{"compound": "MnFe4CoNi2", "space_group": "P2/m", "system": "neutral Mn-on-Co antisite, 32-atom cell", "method": "PBEsol", "remark": "doubtful", "average outward displacement of the defect's nearest neighbors [Å]": 0.004, "largest host-atom relaxation distance [Å]": 0.021}
{"compound": "Sr3InO", "space_group": "Pm-3m", "method": "r²SCAN+D4", "density of states N(E) averaged over approximately EF ± 0.4 eV [states/eV per atom]": 0.629}
{"compound": "La2Au2Ga", "space_group": "P4/mbm", "method": "r²SCAN+SOC", "remark": "doubtful: it includes the strain energy of another functional's geometry", "enthalpy of formation [eV per atom]": -0.8}
{"compound": "GaAl2PSb2 (100) surface", "space_group": "Imm2", "system": "8.4 Å film", "method": "HSE06", "E_vac − E_VBM [eV]": 5.5}